crystal  symmetry  theory  bulk modulus [GPa]
RuMo₂Al  Ama2, orthorhombic  GGA-PBEsol  245
NbMoN  Pmn21  PET-OMAD-S (machine-learned potential)  260
CaS₂O₆  R3, rhombohedral  HSE06+D3(BJ)  14
CaRh3SiGe  P-6m2  HSE  160
La₂Al₃Si  Pmm2, orthorhombic  SevenNet-0 (machine-learned potential)  64
TiRh2Ni  P4/mmm  HSE  245
Tl₂SrPb₂Se₄  C2/m, monoclinic  GGA-PBEsol  24
MgAg₂SnSe₃Te  Cm, monoclinic  PET-OMat-S (machine-learned potential)  41
SrCa₂Ga₃  P4/mmm, tetragonal  GGA-PBEsol  39
SrCu2  P6/mmm  LDA  61
ordered Ba₀.₂₅Sr₀.₇₅NiSi  I4mm, tetragonal  MACE-MPA-0 (machine-learned potential)  38
Gd₅YAg₄Al₂  I4/mmm, tetragonal  GGA-PBEsol  67
K₃Lu₃Se₂S₄  C2/m, monoclinic  GGA-PBEsol  45
Ta2Ti5  I4/mmm  PET-OMAD-S (machine-learned potential)  112
SrAg₂S₂  P3̄m1, trigonal  LDA  74
BaLa₃Zn₂  P4mm, tetragonal  r²SCAN  28